Calculated properties

Within HSE06 (partly with r2SCAN force constants) + T-matrix and Boltzmann transport, a scandium atom occupying a zinc lattice site in ZnInGaO4 (indium gallium zinc oxide) [No. 160] (ordered structure, charge state +1, phonon-carrier scattering neglected, defect concentration 1×10²⁰ cm⁻³, directionally averaged) (remark: the same calculation in r2SCAN missed its lab check on dopants that give free carriers; the defect's scattering is probably a little low; the real, disordered material conducts heat much less well) is found to have a lattice thermal conductivity at 300 K (free paths limited by boundaries to 20 nm) of 5.58 W/(m K), a lattice thermal conductivity at 300 K (free paths limited by boundaries to 100 nm) of 10.1 W/(m K) and a lattice thermal conductivity at 300 K (free paths limited by boundaries to 1000 nm) of 17.2 W/(m K).
A manganese atom occupying a silicon lattice site in 4H-silicon carbide [No. 186] (+1 charge state with 2 unpaired electrons, at the Si k site of the 4H polytype, orientationally averaged, excluding scattering by free carriers) was studied in r2SCAN + T-matrix and Boltzmann transport (remark: this method missed its lab check on dopants that give free carriers; the defect's scattering is probably a little low; leaves out scattering by the defect's spin or reorientation), where its lattice thermal conductivity at 300 K (1e17 defects/cm³) equals 428 W/(m K), its lattice thermal conductivity at 300 K (1e18 defects/cm³) equals 421 W/(m K), its lattice thermal conductivity at 300 K (1e19 defects/cm³) equals 374 W/(m K), its lattice thermal conductivity at 300 K (1e20 defects/cm³) equals 238 W/(m K) and its lattice thermal conductivity at 300 K (1e21 defects/cm³) equals 110 W/(m K).